{"compound": "intermetallic ScNi2Ga", "space_group": "No. 225", "method": "PBEsol, Reuss's bound at 300 K", "Reuss-averaged bulk modulus at room temperature (PBEsol) [GPa]": 140}
{"compound": "niobium gallium antimonide (Nb5GaSb2)", "space_group": "No. 140", "method": "PBEsol, Reuss's bound at 300 K", "Reuss-averaged bulk modulus at room temperature (PBEsol) [GPa]": 172.5}
{"compound": "NbSiP", "space_group": "No. 129", "method": "PBEsol, Reuss's bound at 300 K", "Reuss-averaged bulk modulus at room temperature (PBEsol) [GPa]": 176}
{"compound": "rock salt LaAs", "method": "PBEsol, Reuss's bound at 300 K", "Reuss-averaged bulk modulus at room temperature (PBEsol) [GPa]": 68.8, "observed": "bulk modulus 92 GPa"}
{"compound": "holmium indium germanide (Ho2InGe2)", "space_group": "No. 127", "method": "PBEsol, Reuss's bound at 300 K", "Reuss-averaged bulk modulus at room temperature (PBEsol) [GPa]": 72.2}
{"compound": "intermetallic BaMg2Au4", "space_group": "No. 139", "method": "PBEsol, Reuss's bound at 300 K", "Reuss-averaged bulk modulus at room temperature (PBEsol) [GPa]": 68.4}
{"compound": "dysprosium indium nitride (Dy3InN)", "space_group": "No. 221", "method": "PBEsol, Reuss's bound at 300 K", "Reuss-averaged bulk modulus at room temperature (PBEsol) [GPa]": 93.7}
{"compound": "intermetallic PaRhSn", "space_group": "No. 216", "method": "PBEsol, Reuss's bound at 300 K", "Reuss-averaged bulk modulus at room temperature (PBEsol) [GPa]": 131.8}
{"compound": "alpha-Ta2C", "method": "PBEsol, Reuss's bound at 300 K", "Reuss-averaged bulk modulus at room temperature (PBEsol) [GPa]": 266}
{"compound": "zirconium beryllium silicide (ZrBeSi)", "space_group": "No. 194", "method": "PBEsol, Reuss's bound at 300 K", "Reuss-averaged bulk modulus at room temperature (PBEsol) [GPa]": 141}
{"compound": "intermetallic ErCd2Ga2", "space_group": "No. 139", "method": "PBEsol, Reuss's bound at 300 K", "Reuss-averaged bulk modulus at room temperature (PBEsol) [GPa]": 72.6}
{"compound": "beryllium boride (BeB2)", "space_group": "No. 63", "method": "PBEsol, Reuss's bound at 300 K", "Reuss-averaged bulk modulus at room temperature (PBEsol) [GPa]": 160, "observed": "BeB2 (phase not stated): bulk modulus 163 GPa (ceramic, contains small amount of Be2B, density 2.25 g/cm3)"}